According to r2SCAN meta-GGA, cubic ZrTaCr4 in #216 has an average partial charge on zirconium by Bader partitioning of 1.39 e, an average partial charge on tantalum by Bader partitioning of 0.50 e and an average partial charge on chromium by Bader partitioning of -0.47 e. At the r2SCAN+rVV10 level, monoclinic Ba4AsS2Br in #10 shows an average partial charge on barium by Bader partitioning of 1.41 e, an average partial charge on arsenic by Bader partitioning of -1.86 e, an average partial charge on sulfur by Bader partitioning of -1.48 e and an average partial charge on bromine by Bader partitioning of -0.83 e. According to r2SCAN meta-GGA, B2 YMg has an average partial charge on yttrium by Bader partitioning of 1.02 e and an average partial charge on magnesium by Bader partitioning of -1.02 e. At the r2SCAN meta-GGA level, trigonal BaPt6B4 in #164 shows an average partial charge on barium by Bader partitioning of 1.45 e, an average partial charge on platinum by Bader partitioning of -0.40 e and an average partial charge on boron by Bader partitioning of 0.23 e.